Relaxed structures from a DFT study of these cases:
- solid C7H16BN (SMILES [BH3-][N+]12CCC(CC1)CC2); molecular crystal
- gaseous C7H16BN (SMILES [BH3-][N+]12CCC(CC1)CC2)

They can include metastable forms, forms that only their symmetry keeps from distorting, and reference structures, such as a clean host or a free molecule. Many lattices were held, and may come from another functional.

The crystal (C7H16BN), relaxed in rev-vdW-DF2 with the lattice free:
{"group": "P2_13", "cell": {"a": 9.163}, "sites": [["B", "4a", 0.0848, 0.4152, 0.5848], ["C", "4a", 0.1509, 0.8491, 0.3491], ["C", "12b", 0.063, 0.7197, 0.2891], ["C", "12b", 0.1408, 0.3264, 0.8435], ["H", "4a", 0.0814, 0.9186, 0.4186], ["H", "12b", 0.0214, 0.3133, 0.8463], ["H", "12b", 0.0363, 0.6446, 0.3789], ["H", "12b", 0.0396, 0.8663, 0.9073], ["H", "12b", 0.0398, 0.2571, 0.2609], ["H", "12b", 0.0617, 0.1226, 0.6684], ["N", "4a", 0.1858, 0.3142, 0.6858]]}

A free molecule (1 B, 7 C, 16 H and 1 N atoms), relaxed in rev-vdW-DF2:
25
pbc="F F F"
H 2.328 -1.732 0.969
H 0.868 -1.708 2.386
H 2.127 -0.121 2.196
H -2.245 -1.066 -0.721
H -1.206 -1.199 -2.151
H -1.096 2.318 0.348
H -2.426 1.162 0.533
H 0.638 0.555 -2.445
H 0.499 2.133 -1.649
H -1.777 1.188 -1.853
H -0.493 -2.182 0.43
H 0.665 -1.872 -0.876
H 0.003 1.044 2.025
H -1.119 -0.315 1.834
H 2.165 0.017 -0.708
H 1.642 1.392 0.281
B 1.565 -1.047 1.632
C -1.254 -0.801 -1.126
C -1.356 1.248 0.287
C 0.371 1.05 -1.497
C -1.085 0.726 -1.132
C -0.128 -1.416 -0.266
C -0.515 0.421 1.284
C 1.284 0.566 -0.349
N 0.544 -0.364 0.567
